CaICl in C2/m, no. 12; r2SCAN+rVV10; E_f -2.31 eV atom⁻¹
V₄Ru₅Zn in P4/mmm, no. 123; DFT (r2SCAN); E_f -0.35 eV atom⁻¹
LaCeH₂S₂ in P6̄m2, no. 187; DFT (r2SCAN); E_f -1.81 eV atom⁻¹
Nb₂Mo₂C₃ in C2/m, no. 12; DFT (r2SCAN); E_f -0.39 eV atom⁻¹
KNpO₂(NO₃)₃ in C2/c, no. 15; r2SCAN+U; E_f -1.27 eV atom⁻¹
Hf₂ZrNi₂Pd₂P₄ in Pm, no. 6; DFT (r2SCAN); E_f -1.04 eV atom⁻¹
NaLi₂NpO₄ in I4̄m2, no. 119; r2SCAN+U; E_f -2.61 eV atom⁻¹
BaPdGe in P213; DFT (r2SCAN); E_f -0.82 eV atom⁻¹
Y₄CrGa₁₂ in Im3̄m, no. 229; DFT (r2SCAN); E_f -0.54 eV atom⁻¹
NbPtGa in F-43m; DFT (r2SCAN); E_f -0.72 eV atom⁻¹
Pd₄Au₄Zn in I4/mmm, no. 139; DFT (r2SCAN); E_f -0.19 eV atom⁻¹
KCuCdF₆ in Imma, no. 74; DFT (r2SCAN); E_f -2.29 eV atom⁻¹